Computed values

| compound | space group | case | theory | remark | result |
|---|---|---|---|---|---|
| GaInCu2O4 | P-3m1 | uniaxial strain ∥ [0001]: -1% | DFT-PBEsol | doubtful | hole conductivity effective mass (directional harmonic mean) 2.734 m₀ |
| tetracobalt nitride | Pm-3m | opposite spins on successive (111) layers | DFT-PBEsol | - | net spin moment 0.00 μB per atom |